Relaxed structures from a DFT study of the ligand transfer F* + SiBr4 → Br* + SiFBr3, which hands Br to a top Zr atom (originally bonded to 5 F and 3 O) on fluorinated monoclinic ZrO2(-111), with 18.0 F per nm²

They can include metastable forms and reference structures, such as a clean host or a free molecule. Learned potentials proposed many of the starting structures, and made any amorphous part.

A slab (Br4F48O48SiZr36), relaxed in r2SCAN+rVV10 with the first 48 atoms held:
137
Lattice="11.9703 0 0 -4.9808 11.1149 0 0 0 27.5" pbc="T T F"
F 9.416 1.998 6.005
F 3.769 5.708 6.004
F -1.879 9.416 6
F 6.556 1.361 6.582
F 0.907 5.067 6.582
F 7.224 8.771 6.582
F 2.499 2.951 6.812
F 8.819 6.657 6.812
F 3.168 10.36 6.813
F -0.054 2.424 6.918
F 6.268 6.127 6.92
F 0.618 9.832 6.919
F 1.662 0.015 7.116
F 7.983 3.722 7.116
F 2.332 7.427 7.116
F 10.669 0.321 7.457
F 5.018 4.027 7.456
F -0.633 7.733 7.457
Zr 9.733 2.516 7.792
Zr 4.082 6.221 7.793
Zr -1.568 9.925 7.79
O 4.276 0.652 7.855
O -1.375 4.358 7.854
O 4.945 8.062 7.856
Zr 6.382 0.217 8.083
Zr 0.73 3.923 8.081
Zr 7.05 7.628 8.082
Zr 3.832 2.529 8.253
Zr -1.818 6.235 8.253
Zr 4.502 9.94 8.254
F 8.421 0.907 8.529
F 2.77 4.612 8.528
F -2.88 8.319 8.529
Zr 0.496 0.382 8.725
Zr 6.815 4.087 8.724
Zr 1.165 7.793 8.724
F 1.828 2.098 8.913
F 8.149 5.802 8.914
F 2.499 9.507 8.915
O 5.924 2.207 8.965
O 0.273 5.912 8.964
O 6.593 9.617 8.966
O -0.662 2.122 9.224
O 5.658 5.827 9.225
O 0.008 9.533 9.225
O 8.57 3.279 9.473
O 2.92 6.984 9.473
O -2.73 10.69 9.473
O 3.851 2.963 10.199
O -1.799 6.671 10.198
O 4.522 10.374 10.201
O 6.659 0.242 10.517
O 1.005 3.946 10.512
O 7.324 7.652 10.512
O 0.223 0.289 10.84
O 6.544 3.992 10.839
O 0.893 7.698 10.839
Zr 5.557 2.02 11.127
Zr -0.093 5.725 11.126
Zr 6.228 9.429 11.127
O 4.253 0.462 11.311
Zr -0.284 2.362 11.338
O -1.4 4.167 11.307
Zr 6.035 6.067 11.336
O 4.921 7.871 11.315
Zr 0.387 9.772 11.338
Zr 8.608 3.542 11.543
Zr 2.955 7.244 11.544
Zr -2.693 10.952 11.544
O 9.721 1.736 11.566
O 4.069 5.44 11.56
O -1.579 9.147 11.565
Zr -2.88 7.589 11.748
Zr 8.421 0.175 11.754
Zr 2.769 3.882 11.75
O 1.779 1.908 12.035
O 8.096 5.615 12.029
O 2.449 9.313 12.035
O 7.323 1.959 12.376
O 1.668 5.662 12.368
O -3.979 9.369 12.366
O 4.479 2.938 12.683
O -1.175 6.638 12.682
O 5.147 10.341 12.689
O -0.247 2.633 13.405
O 6.057 6.311 13.405
O 0.417 10.029 13.404
O 2.668 0.087 13.657
O 8.986 3.801 13.656
O 3.33 7.483 13.661
O 2.402 3.695 13.904
O -3.252 7.398 13.897
O 3.067 11.092 13.899
F 0.179 0.106 13.956
F 6.503 3.801 13.976
F 0.846 7.506 13.969
Zr 1.511 1.819 14.147
Zr 7.828 5.527 14.142
Zr 2.179 9.223 14.148
F 5.548 1.278 14.349
F 6.225 8.671 14.342
F -0.101 4.986 14.357
Zr 4.495 3.365 14.628
Zr -1.16 7.068 14.627
Zr 5.169 10.771 14.631
Zr 7.599 1.968 14.779
Zr 1.944 5.679 14.797
Zr -3.705 9.381 14.799
O 9.702 1.541 14.958
O 4.049 5.244 15.028
O -1.598 8.95 15.008
Zr -1.415 3.385 15.097
Zr 4.907 7.086 15.101
Zr -0.744 10.793 15.102
F 3.297 1.878 15.431
F -2.358 5.58 15.432
F 3.978 9.275 15.421
F 0.329 2.155 15.759
F 6.665 5.881 15.759
F 0.999 9.574 15.753
F 8.412 3.427 15.977
F 2.738 7.166 15.978
F 6.557 10.314 16.035
F -2.895 10.866 15.974
F 5.835 2.935 16.068
F 0.183 6.648 16.068
F 7.416 0.795 16.261
F 1.77 4.521 16.29
F 8.117 8.21 16.286
F 4.573 0.202 16.885
F -1.066 3.917 16.874
F 5.235 7.604 16.886
Br 10.088 0.86 18.371
Br 2.625 9.399 18.67
Br 6.748 1.709 19.397
Si 8.311 0.185 19.501
Br 3.934 11.001 21.587

A slab (Br4F48O48SiZr36), relaxed in r2SCAN+rVV10 with the first 48 atoms held:
137
Lattice="11.9703 0 0 -4.9808 11.1149 0 0 0 27.5" pbc="T T F"
F 9.416 1.998 6.005
F 3.769 5.708 6.004
F -1.879 9.416 6
F 6.556 1.361 6.582
F 0.907 5.067 6.582
F 7.224 8.771 6.582
F 2.499 2.951 6.812
F 8.819 6.657 6.812
F 3.168 10.36 6.813
F -0.054 2.424 6.918
F 6.268 6.127 6.92
F 0.618 9.832 6.919
F 1.662 0.015 7.116
F 7.983 3.722 7.116
F 2.332 7.427 7.116
F 10.669 0.321 7.457
F 5.018 4.027 7.456
F -0.633 7.733 7.457
Zr 9.733 2.516 7.792
Zr 4.082 6.221 7.793
Zr -1.568 9.925 7.79
O 4.276 0.652 7.855
O -1.375 4.358 7.854
O 4.945 8.062 7.856
Zr 6.382 0.217 8.083
Zr 0.73 3.923 8.081
Zr 7.05 7.628 8.082
Zr 3.832 2.529 8.253
Zr -1.818 6.235 8.253
Zr 4.502 9.94 8.254
F 8.421 0.907 8.529
F 2.77 4.612 8.528
F -2.88 8.319 8.529
Zr 0.496 0.382 8.725
Zr 6.815 4.087 8.724
Zr 1.165 7.793 8.724
F 1.828 2.098 8.913
F 8.149 5.802 8.914
F 2.499 9.507 8.915
O 5.924 2.207 8.965
O 0.273 5.912 8.964
O 6.593 9.617 8.966
O -0.662 2.122 9.224
O 5.658 5.827 9.225
O 0.008 9.533 9.225
O 8.57 3.279 9.473
O 2.92 6.984 9.473
O -2.73 10.69 9.473
O 3.851 2.963 10.202
O -1.799 6.669 10.199
O 4.523 10.376 10.198
O 6.654 0.244 10.512
O 1.007 3.947 10.518
O 7.326 7.65 10.513
O 0.224 0.288 10.84
O 6.543 3.993 10.84
O 0.893 7.696 10.839
Zr 5.557 2.02 11.129
Zr -0.094 5.725 11.127
Zr 6.228 9.429 11.126
O 4.252 0.462 11.315
Zr -0.283 2.362 11.339
O -1.398 4.167 11.313
Zr 6.035 6.067 11.337
O 4.919 7.872 11.304
Zr 0.384 9.772 11.334
Zr 8.607 3.541 11.544
Zr 2.958 7.247 11.542
Zr -2.695 10.95 11.545
O 9.722 1.737 11.564
O 4.069 5.441 11.565
O -1.581 9.146 11.56
Zr 8.422 0.178 11.745
Zr 2.771 3.88 11.757
Zr -2.882 7.589 11.75
O 1.779 1.904 12.036
O 8.101 5.612 12.033
O 2.445 9.32 12.027
O 7.322 1.959 12.368
O 1.671 5.662 12.377
O -3.982 9.368 12.368
O 4.474 2.931 12.694
O -1.173 6.643 12.683
O 5.148 10.342 12.681
O -0.253 2.618 13.407
O 6.072 6.343 13.398
O 0.406 10.017 13.404
O 2.665 0.077 13.661
O 8.984 3.787 13.661
O 3.331 7.505 13.656
O 2.395 3.682 13.905
F 6.497 3.815 13.948
O -3.25 7.401 13.903
O 3.072 11.101 13.889
F 0.179 0.094 13.973
F 0.851 7.506 13.974
Zr 1.509 1.814 14.15
Zr 7.829 5.526 14.141
Zr 2.177 9.234 14.139
F 5.554 1.259 14.339
F -0.107 4.984 14.35
F 6.219 8.687 14.358
Zr 4.503 3.36 14.638
Zr -1.158 7.067 14.629
Zr 5.162 10.768 14.627
Zr 7.602 1.97 14.787
Zr 1.947 5.676 14.771
Zr -3.706 9.38 14.806
O 4.05 5.246 14.945
O 9.711 1.534 15.003
O -1.601 8.947 15.026
Zr -1.413 3.381 15.106
Zr 4.903 7.088 15.102
Zr -0.744 10.79 15.101
F 3.306 1.868 15.431
F -2.361 5.584 15.432
F 3.959 9.284 15.431
F 6.637 5.86 15.744
F 0.342 2.173 15.763
F 1.014 9.585 15.757
F 5.915 2.896 16.024
F 8.422 3.438 15.981
F 2.769 7.127 15.981
F -2.905 10.865 15.979
F 0.184 6.646 16.065
F 6.508 10.343 16.067
F 7.459 0.777 16.264
F 1.763 4.524 16.271
F 8.096 8.214 16.296
F 4.574 0.202 16.885
F -1.07 3.923 16.882
F 5.256 7.627 16.877
Br 4.121 4.426 18.255
Br 7.508 5.512 18.857
Br 6.627 2.045 19.224
Si 5.949 4.105 19.473
Br 5.409 4.481 21.563

A slab (Br4F48O48SiZr36), relaxed in r2SCAN+rVV10 with the first 48 atoms held:
137
Lattice="11.9703 0 0 -4.9808 11.1149 0 0 0 27.5" pbc="T T F"
F 9.416 1.998 6.005
F 3.769 5.708 6.004
F -1.879 9.416 6
F 6.556 1.361 6.582
F 0.907 5.067 6.582
F 7.224 8.771 6.582
F 2.499 2.951 6.812
F 8.819 6.657 6.812
F 3.168 10.36 6.813
F -0.054 2.424 6.918
F 6.268 6.127 6.92
F 0.618 9.832 6.919
F 1.662 0.015 7.116
F 7.983 3.722 7.116
F 2.332 7.427 7.116
F 10.669 0.321 7.457
F 5.018 4.027 7.456
F -0.633 7.733 7.457
Zr 9.733 2.516 7.792
Zr 4.082 6.221 7.793
Zr -1.568 9.925 7.79
O 4.276 0.652 7.855
O -1.375 4.358 7.854
O 4.945 8.062 7.856
Zr 6.382 0.217 8.083
Zr 0.73 3.923 8.081
Zr 7.05 7.628 8.082
Zr 3.832 2.529 8.253
Zr -1.818 6.235 8.253
Zr 4.502 9.94 8.254
F 8.421 0.907 8.529
F 2.77 4.612 8.528
F -2.88 8.319 8.529
Zr 0.496 0.382 8.725
Zr 6.815 4.087 8.724
Zr 1.165 7.793 8.724
F 1.828 2.098 8.913
F 8.149 5.802 8.914
F 2.499 9.507 8.915
O 5.924 2.207 8.965
O 0.273 5.912 8.964
O 6.593 9.617 8.966
O -0.662 2.122 9.224
O 5.658 5.827 9.225
O 0.008 9.533 9.225
O 8.57 3.279 9.473
O 2.92 6.984 9.473
O -2.73 10.69 9.473
O 3.851 2.965 10.199
O -1.799 6.67 10.2
O 4.521 10.375 10.2
O 6.655 0.241 10.513
O 1.006 3.945 10.513
O 7.326 7.651 10.515
O 0.224 0.289 10.84
O 6.544 3.994 10.839
O 0.894 7.7 10.839
Zr 5.557 2.019 11.126
Zr -0.092 5.725 11.125
Zr 6.226 9.43 11.127
O 4.252 0.461 11.313
Zr -0.284 2.362 11.335
O -1.397 4.166 11.309
Zr 6.037 6.067 11.339
O 4.922 7.871 11.312
Zr 0.386 9.771 11.338
Zr 8.606 3.54 11.542
Zr 2.957 7.245 11.545
Zr -2.693 10.95 11.544
O 9.721 1.735 11.563
O 4.072 5.441 11.566
O -1.581 9.146 11.565
Zr 8.419 0.178 11.752
Zr 2.769 3.883 11.751
Zr -2.882 7.587 11.753
O 1.779 1.908 12.037
O 8.1 5.612 12.037
O 2.448 9.318 12.036
O 7.318 1.957 12.367
O 1.671 5.664 12.365
O -3.981 9.368 12.37
O 4.475 2.933 12.683
O -1.171 6.641 12.683
O 5.146 10.347 12.685
O -0.256 2.612 13.405
O 6.068 6.321 13.407
O 0.414 10.023 13.408
O 8.993 3.784 13.644
O 2.668 0.081 13.658
O 3.34 7.496 13.658
O 2.399 3.692 13.907
O -3.25 7.396 13.908
O 3.069 11.104 13.908
F 0.181 0.097 13.972
F 6.499 3.801 13.967
F 0.854 7.506 13.973
Zr 1.513 1.814 14.148
Zr 7.833 5.515 14.15
Zr 2.183 9.226 14.148
F -0.087 4.979 14.348
F 5.553 1.273 14.355
F 6.223 8.687 14.354
Zr 4.493 3.365 14.626
Zr -1.152 7.072 14.627
Zr 5.163 10.778 14.629
Zr 7.59 1.973 14.805
Zr 1.945 5.675 14.809
Zr -3.707 9.382 14.799
O 9.694 1.543 15.03
O 4.051 5.245 15.018
O -1.602 8.949 15.023
Zr -1.413 3.383 15.085
Zr 4.909 7.089 15.1
Zr -0.744 10.791 15.103
F 3.302 1.873 15.43
F -2.337 5.572 15.408
F 3.972 9.287 15.432
F 0.345 2.179 15.757
F 6.662 5.885 15.757
F 1.015 9.589 15.761
F 8.375 3.491 15.943
F 2.746 7.167 15.973
F -2.909 10.871 15.97
F 5.836 2.934 16.064
F 0.191 6.636 16.065
F 6.505 10.346 16.065
F 7.425 0.82 16.302
F 1.783 4.521 16.304
F 8.09 8.23 16.298
F 4.562 0.194 16.888
F -1.08 3.914 16.866
F 5.237 7.607 16.886
Br 8.535 5.952 18.607
Br 8.728 2.393 19.108
Si 9.31 4.356 19.911
Br -0.483 4.505 20.07
Br 8.415 4.589 21.901

A slab (BrF47O48Zr36), relaxed in r2SCAN+rVV10 with the first 48 atoms held:
132
Lattice="11.9703 0 0 -4.9808 11.1149 0 0 0 27.5" pbc="T T F"
F 9.416 1.998 6.005
F 3.769 5.708 6.004
F -1.879 9.416 6
F 6.556 1.361 6.582
F 0.907 5.067 6.582
F 7.224 8.771 6.582
F 2.499 2.951 6.812
F 8.819 6.657 6.812
F 3.168 10.36 6.813
F -0.054 2.424 6.918
F 6.268 6.127 6.92
F 0.618 9.832 6.919
F 1.662 0.015 7.116
F 7.983 3.722 7.116
F 2.332 7.427 7.116
F 10.669 0.321 7.457
F 5.018 4.027 7.456
F -0.633 7.733 7.457
Zr 9.733 2.516 7.792
Zr 4.082 6.221 7.793
Zr -1.568 9.925 7.79
O 4.276 0.652 7.855
O -1.375 4.358 7.854
O 4.945 8.062 7.856
Zr 6.382 0.217 8.083
Zr 0.73 3.923 8.081
Zr 7.05 7.628 8.082
Zr 3.832 2.529 8.253
Zr -1.818 6.235 8.253
Zr 4.502 9.94 8.254
F 8.421 0.907 8.529
F 2.77 4.612 8.528
F -2.88 8.319 8.529
Zr 0.496 0.382 8.725
Zr 6.815 4.087 8.724
Zr 1.165 7.793 8.724
F 1.828 2.098 8.913
F 8.149 5.802 8.914
F 2.499 9.507 8.915
O 5.924 2.207 8.965
O 0.273 5.912 8.964
O 6.593 9.617 8.966
O -0.662 2.122 9.224
O 5.658 5.827 9.225
O 0.008 9.533 9.225
O 8.57 3.279 9.473
O 2.92 6.984 9.473
O -2.73 10.69 9.473
O 3.852 2.947 10.199
O -1.805 6.681 10.195
O 4.514 10.353 10.229
O 1.005 3.938 10.49
O 7.319 7.676 10.522
O 6.67 0.237 10.556
O 0.229 0.286 10.847
O 6.541 3.975 10.839
O 0.886 7.7 10.832
Zr 5.561 2.011 11.131
Zr -0.1 5.725 11.116
O -1.397 4.159 11.247
Zr 6.214 9.439 11.166
O 4.256 0.456 11.337
Zr -0.3 2.36 11.296
Zr 6.036 6.068 11.332
O 4.927 7.872 11.361
Zr 0.396 9.76 11.356
O 9.705 1.737 11.49
Zr 8.612 3.543 11.528
O 4.065 5.436 11.535
Zr 2.947 7.24 11.539
Zr -2.687 10.935 11.55
O -1.588 9.142 11.556
Zr 2.769 3.897 11.728
Zr 8.441 0.163 11.82
Zr -2.887 7.578 11.755
O 1.771 1.924 12.038
O 8.067 5.628 11.995
O 2.451 9.279 12.064
O 1.653 5.658 12.331
O 7.331 1.948 12.411
O -3.979 9.375 12.413
O 4.475 2.955 12.68
O -1.188 6.612 12.68
O 5.168 10.38 12.772
O -0.295 2.597 13.382
O 6.038 6.223 13.411
O 0.389 9.952 13.421
O 9.136 3.983 13.56
O 2.651 0.102 13.665
O 3.315 7.401 13.658
O 2.408 3.736 13.895
O -3.264 7.336 13.918
O 2.967 10.991 13.944
F 6.524 3.751 13.975
F 0.805 7.441 13.978
F 0.16 0.168 14.14
Zr 1.526 1.849 14.105
Zr 7.829 5.495 14.145
Zr 2.151 9.132 14.198
F 5.463 1.228 14.296
F 6.241 8.584 14.282
O 9.513 1.609 14.358
F -0.099 4.951 14.412
Zr 4.478 3.384 14.621
Zr -1.196 7.005 14.643
Zr 7.468 1.858 14.747
Zr 5.128 10.853 14.744
Zr 1.945 5.692 14.811
Zr -3.749 9.323 14.841
Zr 10.504 3.266 14.971
O -1.629 8.899 14.992
O 4.042 5.248 15.086
Zr 4.922 7.078 15.083
Zr -0.785 10.738 15.094
F 3.263 1.908 15.423
F 4.018 9.24 15.402
F -2.299 5.476 15.548
F 0.53 2.689 15.684
F 8.385 3.399 15.81
F 6.676 5.856 15.769
F 0.963 9.548 15.784
F 2.64 7.292 15.919
F 5.813 2.853 16.044
F -2.895 10.803 16
F 0.116 6.651 16.113
F 6.543 10.08 16.052
F 7.461 0.733 16.276
F 8.162 8.103 16.303
F 1.847 4.699 16.414
F 4.569 0.235 16.844
F 5.176 7.52 16.9
Br 10.394 1.522 17.105

A slab (Br4F48O48SiZr36), relaxed in r2SCAN+rVV10 with the first 48 atoms held:
137
Lattice="11.9703 0 0 -4.9808 11.1149 0 0 0 27.5" pbc="T T F"
F 9.416 1.998 6.005
F 3.769 5.708 6.004
F -1.879 9.416 6
F 6.556 1.361 6.582
F 0.907 5.067 6.582
F 7.224 8.771 6.582
F 2.499 2.951 6.812
F 8.819 6.657 6.812
F 3.168 10.36 6.813
F -0.054 2.424 6.918
F 6.268 6.127 6.92
F 0.618 9.832 6.919
F 1.662 0.015 7.116
F 7.983 3.722 7.116
F 2.332 7.427 7.116
F 10.669 0.321 7.457
F 5.018 4.027 7.456
F -0.633 7.733 7.457
Zr 9.733 2.516 7.792
Zr 4.082 6.221 7.793
Zr -1.568 9.925 7.79
O 4.276 0.652 7.855
O -1.375 4.358 7.854
O 4.945 8.062 7.856
Zr 6.382 0.217 8.083
Zr 0.73 3.923 8.081
Zr 7.05 7.628 8.082
Zr 3.832 2.529 8.253
Zr -1.818 6.235 8.253
Zr 4.502 9.94 8.254
F 8.421 0.907 8.529
F 2.77 4.612 8.528
F -2.88 8.319 8.529
Zr 0.496 0.382 8.725
Zr 6.815 4.087 8.724
Zr 1.165 7.793 8.724
F 1.828 2.098 8.913
F 8.149 5.802 8.914
F 2.499 9.507 8.915
O 5.924 2.207 8.965
O 0.273 5.912 8.964
O 6.593 9.617 8.966
O -0.662 2.122 9.224
O 5.658 5.827 9.225
O 0.008 9.533 9.225
O 8.57 3.279 9.473
O 2.92 6.984 9.473
O -2.73 10.69 9.473
O 3.853 2.963 10.194
O -1.799 6.676 10.196
O 4.522 10.372 10.211
O 6.663 0.244 10.527
O 1.005 3.945 10.504
O 7.322 7.657 10.519
O 0.222 0.287 10.843
O 6.545 3.989 10.84
O 0.894 7.702 10.838
Zr 5.556 2.02 11.127
Zr -0.093 5.724 11.12
Zr 6.222 9.435 11.145
O 4.25 0.462 11.306
Zr -0.288 2.365 11.334
O -1.401 4.167 11.283
Zr 6.038 6.068 11.337
O 4.922 7.873 11.325
Zr 0.389 9.775 11.34
Zr 8.611 3.546 11.538
Zr 2.955 7.243 11.541
Zr -2.693 10.948 11.544
O 9.72 1.737 11.565
O 4.071 5.442 11.557
O -1.576 9.145 11.57
Zr 2.77 3.886 11.737
Zr 8.432 0.172 11.773
Zr -2.879 7.583 11.75
O 1.775 1.911 12.025
O 8.096 5.613 12.029
O 2.457 9.312 12.039
O 7.325 1.955 12.389
O 1.664 5.662 12.358
O -3.974 9.368 12.375
O 4.47 2.938 12.668
O -1.172 6.623 12.678
O 5.145 10.347 12.729
O -0.257 2.655 13.401
O 6.069 6.317 13.405
O 0.43 10.05 13.401
O 9.018 3.812 13.635
O 2.657 0.088 13.661
O 3.313 7.453 13.656
F 0.172 0.129 13.95
O 2.399 3.708 13.889
F 6.493 3.804 13.95
O -3.243 7.383 13.897
O 3.068 11.093 13.931
F 0.841 7.515 13.951
Zr 1.512 1.833 14.124
Zr 2.18 9.222 14.141
Zr 7.834 5.514 14.152
F 5.521 1.302 14.338
F 6.251 8.67 14.345
F -0.087 4.984 14.391
Zr 4.477 3.375 14.619
Zr -1.153 7.067 14.621
Zr 7.578 1.981 14.736
Zr 5.187 10.79 14.69
Zr 1.964 5.701 14.775
Zr -3.679 9.382 14.785
O 9.685 1.575 14.943
O 4.059 5.258 15.009
O -1.567 8.953 14.964
Zr -1.422 3.395 15.103
Zr 4.922 7.094 15.09
Zr -0.737 10.805 15.11
F 3.278 1.885 15.426
F -2.332 5.563 15.431
F 4.004 9.225 15.362
F 0.333 2.16 15.733
F 6.668 5.894 15.761
F 1.014 9.587 15.755
F 8.321 3.506 15.897
F 2.752 7.172 15.978
F 6.666 10.295 16.016
F -2.829 10.83 15.994
F 5.779 2.989 16.07
F 0.198 6.68 16.065
F 7.3 0.881 16.254
F 1.814 4.544 16.278
F 8.191 8.196 16.275
F 4.589 0.216 16.892
F 5.266 7.638 16.874
F 4.559 11.092 17.109
Br -1.145 3.8 17.593
Br 2.752 9.183 18.679
Si 4.187 10.81 18.659
Br 8.316 1.526 19.45
Br 6.071 10.289 19.603

A slab (Br4F48O48SiZr36), relaxed in r2SCAN+rVV10 with the first 48 atoms held:
137
Lattice="11.9703 0 0 -4.9808 11.1149 0 0 0 27.5" pbc="T T F"
F 9.416 1.998 6.005
F 3.769 5.708 6.004
F -1.879 9.416 6
F 6.556 1.361 6.582
F 0.907 5.067 6.582
F 7.224 8.771 6.582
F 2.499 2.951 6.812
F 8.819 6.657 6.812
F 3.168 10.36 6.813
F -0.054 2.424 6.918
F 6.268 6.127 6.92
F 0.618 9.832 6.919
F 1.662 0.015 7.116
F 7.983 3.722 7.116
F 2.332 7.427 7.116
F 10.669 0.321 7.457
F 5.018 4.027 7.456
F -0.633 7.733 7.457
Zr 9.733 2.516 7.792
Zr 4.082 6.221 7.793
Zr -1.568 9.925 7.79
O 4.276 0.652 7.855
O -1.375 4.358 7.854
O 4.945 8.062 7.856
Zr 6.382 0.217 8.083
Zr 0.73 3.923 8.081
Zr 7.05 7.628 8.082
Zr 3.832 2.529 8.253
Zr -1.818 6.235 8.253
Zr 4.502 9.94 8.254
F 8.421 0.907 8.529
F 2.77 4.612 8.528
F -2.88 8.319 8.529
Zr 0.496 0.382 8.725
Zr 6.815 4.087 8.724
Zr 1.165 7.793 8.724
F 1.828 2.098 8.913
F 8.149 5.802 8.914
F 2.499 9.507 8.915
O 5.924 2.207 8.965
O 0.273 5.912 8.964
O 6.593 9.617 8.966
O -0.662 2.122 9.224
O 5.658 5.827 9.225
O 0.008 9.533 9.225
O 8.57 3.279 9.473
O 2.92 6.984 9.473
O -2.73 10.69 9.473
O 3.853 2.972 10.191
O -1.8 6.669 10.213
O 4.522 10.368 10.198
O 6.655 0.24 10.507
O 1 3.956 10.511
O 7.336 7.65 10.535
O 0.224 0.281 10.841
O 6.545 3.997 10.839
O 0.892 7.7 10.84
Zr 5.555 2.019 11.12
Zr -0.098 5.731 11.14
Zr 6.227 9.429 11.133
O 4.247 0.46 11.287
Zr -0.29 2.365 11.331
O -1.398 4.168 11.314
O 4.923 7.872 11.313
Zr 0.384 9.772 11.333
Zr 6.044 6.068 11.351
O 9.716 1.735 11.548
Zr 8.605 3.54 11.541
Zr 2.959 7.25 11.544
Zr -2.69 10.948 11.535
O 4.078 5.446 11.575
O -1.58 9.141 11.571
Zr 8.421 0.178 11.742
Zr 2.77 3.888 11.736
Zr -2.871 7.572 11.786
O 1.768 1.914 12.015
O 2.449 9.321 12.03
O 8.109 5.6 12.055
O 7.313 1.957 12.363
O 1.674 5.671 12.367
O -3.974 9.358 12.397
O 4.463 2.92 12.666
O -1.171 6.63 12.732
O 5.148 10.358 12.679
O -0.277 2.597 13.404
O 6.097 6.353 13.412
O 0.428 10.069 13.395
O 2.675 0.107 13.632
O 8.991 3.741 13.643
O 3.326 7.502 13.663
O 8.051 0.002 13.895
O 2.398 3.694 13.879
F 6.473 3.814 13.932
F 0.842 7.543 13.941
F 0.182 0.097 13.977
O -3.246 7.371 13.953
Zr 1.515 1.823 14.121
Zr 2.182 9.245 14.138
Zr 7.835 5.492 14.173
F 5.545 1.297 14.344
F -0.055 4.943 14.372
F 6.2 8.728 14.358
Zr 4.475 3.37 14.611
Zr 5.15 10.803 14.632
Zr -1.125 7.08 14.689
Zr -3.702 9.39 14.743
Zr 7.582 2.002 14.759
Zr 1.981 5.691 14.778
O 4.087 5.263 14.947
O -1.602 8.974 14.933
O 9.674 1.573 15.038
Zr -1.408 3.38 15.099
Zr 4.923 7.111 15.11
Zr -0.746 10.814 15.076
F 3.289 1.873 15.42
F -2.284 5.499 15.37
F 3.956 9.305 15.43
F 0.367 2.204 15.735
F 0.991 9.568 15.748
F 6.663 5.894 15.771
F 8.268 3.574 15.893
F -2.916 10.868 15.937
F 0.364 6.597 16.012
F 2.823 7.143 15.991
F 5.794 2.962 16.058
F 6.436 10.429 16.095
F 7.405 0.859 16.268
F 1.915 4.501 16.269
F 7.975 8.307 16.271
F 4.554 0.189 16.873
F 5.251 7.621 16.899
F -1.738 7.36 17.123
Br -1.161 3.779 17.595
Si -2.132 7.498 18.687
Br 8.088 6.26 18.998
Br -2.518 9.604 19.042
Br -0.384 6.829 19.791

A slab (BrF47O48Zr36), relaxed in r2SCAN+rVV10 with the first 48 atoms held:
132
Lattice="11.9703 0 0 -4.9808 11.1149 0 0 0 27.5" pbc="T T F"
F 9.416 1.998 6.005
F 3.769 5.708 6.004
F -1.879 9.416 6
F 6.556 1.361 6.582
F 0.907 5.067 6.582
F 7.224 8.771 6.582
F 2.499 2.951 6.812
F 8.819 6.657 6.812
F 3.168 10.36 6.813
F -0.054 2.424 6.918
F 6.268 6.127 6.92
F 0.618 9.832 6.919
F 1.662 0.015 7.116
F 7.983 3.722 7.116
F 2.332 7.427 7.116
F 10.669 0.321 7.457
F 5.018 4.027 7.456
F -0.633 7.733 7.457
Zr 9.733 2.516 7.792
Zr 4.082 6.221 7.793
Zr -1.568 9.925 7.79
O 4.276 0.652 7.855
O -1.375 4.358 7.854
O 4.945 8.062 7.856
Zr 6.382 0.217 8.083
Zr 0.73 3.923 8.081
Zr 7.05 7.628 8.082
Zr 3.832 2.529 8.253
Zr -1.818 6.235 8.253
Zr 4.502 9.94 8.254
F 8.421 0.907 8.529
F 2.77 4.612 8.528
F -2.88 8.319 8.529
Zr 0.496 0.382 8.725
Zr 6.815 4.087 8.724
Zr 1.165 7.793 8.724
F 1.828 2.098 8.913
F 8.149 5.802 8.914
F 2.499 9.507 8.915
O 5.924 2.207 8.965
O 0.273 5.912 8.964
O 6.593 9.617 8.966
O -0.662 2.122 9.224
O 5.658 5.827 9.225
O 0.008 9.533 9.225
O 8.57 3.279 9.473
O 2.92 6.984 9.473
O -2.73 10.69 9.473
O 3.852 2.967 10.196
O -1.8 6.671 10.2
O 4.521 10.372 10.201
O 6.656 0.242 10.514
O 1.006 3.947 10.51
O 7.328 7.649 10.519
O 0.224 0.286 10.841
O 6.544 3.994 10.84
O 0.894 7.701 10.839
Zr 5.556 2.02 11.124
Zr -0.092 5.725 11.122
Zr 6.228 9.429 11.129
O 4.25 0.46 11.306
Zr -0.289 2.363 11.339
O -1.397 4.166 11.3
Zr 6.04 6.066 11.345
O 4.923 7.872 11.313
Zr 0.385 9.771 11.338
Zr 8.608 3.544 11.543
Zr 2.958 7.248 11.543
Zr -2.693 10.947 11.543
O 9.718 1.736 11.56
O 4.073 5.443 11.57
O -1.581 9.142 11.569
Zr 8.419 0.177 11.749
Zr 2.768 3.886 11.743
Zr -2.883 7.58 11.758
O 1.773 1.911 12.03
O 8.102 5.608 12.043
O 2.449 9.319 12.036
O 7.318 1.958 12.372
O 1.669 5.666 12.365
O -3.98 9.364 12.376
O 4.466 2.929 12.676
O -1.169 6.631 12.685
O 5.149 10.352 12.686
O -0.27 2.613 13.411
O 6.08 6.33 13.411
O 0.417 10.031 13.406
O 9.016 3.785 13.644
O 2.668 0.086 13.652
O 3.338 7.497 13.654
O 2.396 3.7 13.899
F 6.486 3.809 13.943
O -3.246 7.386 13.916
O 3.071 11.107 13.903
F 0.182 0.1 13.976
F 0.852 7.514 13.958
Zr 1.512 1.822 14.133
Zr 2.183 9.231 14.149
Zr 7.836 5.503 14.166
F 5.544 1.28 14.344
F -0.084 4.969 14.385
F 6.224 8.697 14.357
Zr 4.481 3.373 14.617
Zr -1.148 7.077 14.623
Zr 5.162 10.796 14.629
Zr 7.577 1.982 14.775
Zr 1.955 5.691 14.793
Zr -3.705 9.382 14.796
O 9.682 1.565 15.029
O 4.056 5.258 14.999
O -1.6 8.954 15.01
Zr -1.42 3.387 15.125
Zr 4.915 7.1 15.099
Zr -0.746 10.799 15.099
F 3.294 1.877 15.422
F -2.32 5.568 15.422
F 3.978 9.295 15.424
F 0.358 2.203 15.745
F 6.663 5.895 15.765
F 1.013 9.596 15.758
F 8.295 3.552 15.892
F 2.745 7.185 15.963
F -2.909 10.87 15.967
F 5.811 2.947 16.054
F 0.2 6.664 16.06
F 6.491 10.363 16.07
F 7.412 0.845 16.282
F 1.82 4.544 16.298
F 8.09 8.239 16.297
F 4.556 0.201 16.884
F 5.223 7.602 16.89
Br -1.174 3.814 17.603
